Task: estimate the r²SCAN result for Nb2Na2Se3Te (No. 8).
Answer: calculated band gap 0.68 eV

Q: What does r²SCAN give for a (100) thin film of Fe4NbB2 (thickness t ≈ 8 Å (ordered-cell indices), Ru substitution at the outermost Fe sites) (remark: doubtful: the cells may be in different spin or electronic states, so their differences needn't come from the stated change)?
A: The density of states within about 0.2 eV of the Fermi level is 0.935 states/eV per atom.